non-crystalline ZnSnO3, reaction Zn-O + H2O → Zn-OH + H-O of one molecule with one Zn-O bond, at one 1.98 Å bond picked for a low product, with the attacked Zn bonded to 5 O, and the leaving O to 2 Zn and 2 Sn at angles of 94°, 102° and 108° to the bond, at the transition state | r2SCAN+rVV10 (remark: a learned potential made the glass; other bonds change too; the attacked bond doesn't fully break) | net Bader charge of the zinc atom under attack: 1.30 e | partial charge (Bader) on the leaving O: -1.30 e | net atomic charge of the molecule's O from Bader analysis: -1.31 e | Bader charge of the transferred hydrogen: 0.59 e